Q: What does DFT-HSE06 give for N adsorbed on free-standing single-layer h-BN (remark: the conduction band edge is a weakly bound state; such values missed their lab check)?
A: The donor level (0/+1) below E$_c$ is 5.38 eV and the acceptor level (-1/0) below E$_c$ is 3.18 eV.

Q: What does RPBE//PBE0-D3(BJ) give for the gas-phase reaction AlH2Br → AlH + HBr (remark: the same calculation in ωB97M-V missed its lab check)?
A: The 298 K enthalpy of reaction is 253.6 kJ mol⁻¹.

Task: estimate the DFT-r2SCAN result for an In atom (neighbours O at 2.08, 2.13, 2.15, 2.17 and 2.32 Å; nearest metal Ga at 3.02 Å; 3.09 Å from the defect) at an O vacancy (charge +1; the missing O was bonded to 2 In and 2 Zn; nearest metals In at 1.7 Å, Zn at 2.0 Å, Zn at 2.3 Å, Ga at 3.0 Å and In at 3.1 Å) in a-In–Ga–Zn–O with cation ratio In:Ga:Zn = 1:1:4 (remark: not checked against measurements; a learned potential made the glass; this method's Ga and In couplings were 30 to 70% too small in two measured radicals; the isotropic part lacks core polarization; this form is never the stable one in HSE06).
Answer: Fermi contact term for ¹¹⁵In 53.0 MHz, smallest-magnitude principal value of the ¹¹⁵In hyperfine tensor 52.1 MHz, ¹¹⁵In HFCC (intermediate-magnitude principal component) 53.5 MHz and A$_{max}$(¹¹⁵In) (hyperfine principal value of largest magnitude) 53.5 MHz

Q: What does transition-state theory on optB88-vdW//r²SCAN+rVV10 give for the reaction [C4H10O3P]* + Ru(tmm)(CO)3 → [C4H10O3P]Ru(tmm)(CO)2* + CO (Ru(tmm)(CO)3 = tricarbonyl(trimethylenemethane)ruthenium) at a full inhibitor layer of butylphosphonic acid (bound by BuPO3H2 → PC4H10O3* + ½ H2; 5.4 per nm²) on clean Cu(111) (1.48 nm² cell, gas at 10 Pa) (remark: not checked against measurements; from a constrained structure, not a true saddle; with estimated vibrations)?
A: The log10 of the rate constant from the adsorbed state in s⁻¹ at 250 °C is -39.2.

Task: estimate the PBEsol ΔSCF on r²SCAN+rVV10 geometries result for a C atom (in C2H5S; bonded to 3 H and C) of reacted EtSH (split into C2H5S (on Al) and H (on N)) on bare, unpassivated (10$\bar{1}$0) AlN (coverage 1.08 per nm²) (remark: not checked against measurements; other products may be lower).
Answer: C 1s BE shift referenced to C with 3 H and one C as bonded neighbours in ethanethiol vapour -1.31 eV

Task: estimate the PBE0-D3(BJ)//ωB97X-D3(BJ) result for the gas-phase dissociation MoO2(NMe2)2 → MoO2(NMe2) + NMe2 (remark: not checked against measurements).
Answer: BDE at 0 K 3.29 eV

Q: What does transition-state theory on optB88-vdW//r²SCAN+rVV10 give for the reaction CHO2* + H* → H2 + CO2* at a full inhibitor layer of HCOOH (bound by HCOOH + OH* → CHO2* + H2O; 4.5 per nm²) on a-Al$_2$O$_3$ (7.2 OH/nm²) (1.11 nm² cell) (remark: r2SCAN+rVV10 missed its lab check on layers' densities and losses; a product that is written as adsorbed lies loose; one patch of a glass that a learned potential made; other bonds change too; the initial surface has a lower form; the loss may only thin the layer; the slab has a lower form; with estimated vibrations)?
A: The base-10 logarithm of the per-site net rate in s⁻¹ at 150 °C, assuming no competing reactions is -8.8, the base-10 logarithm of the per-site net rate in s⁻¹ at 250 °C, assuming no competing reactions is -4.6, the base-10 logarithm of the per-site net rate in s⁻¹ at 350 °C, assuming no competing reactions is -1.7 and the base-10 logarithm of the per-site net rate in s⁻¹ at 450 °C, assuming no competing reactions is 0.4.

Task: estimate the r²SCAN+rVV10 result for the reaction Si-O + H2 → Si-H + H-O of one molecule with one Si-O bond in PSG with a 1:8 P:Si atomic ratio (modeled as Si$_{32}$P$_4$O$_{74}$) (at one 1.63 Å bond picked for a low transition state, with the attacked Si bonded to 4 O, and the leaving O to 2 Si at an angle of 132° to the bond, in the product) (remark: the glass is a bond-switching model).
Answer: Si(attacked)–O(leaving) distance 2.70 Å, distance between the attacked Si and the attacking H of the molecule 1.45 Å, distance between the molecule's attacking and transferred hydrogen atoms 2.34 Å and distance between the leaving O and the transferred H 0.96 Å